First-principles data

formula & symmetry & case & theory & result \\
\hline
Mg2ZnCdPt2O8 & Imm2 & +0.5% uniaxial strain along [010] & MACE-MPA-0+D3(BJ) (machine-learned potential) & mean atomic volume 11.8 Å3/atom \\
Sc$_{3}$Cu$_{2}$Zn$_{3}$ & P$\bar{6}$2m & - & r2SCAN meta-GGA & formation energy per atom -0.30 eV atom⁻¹ \\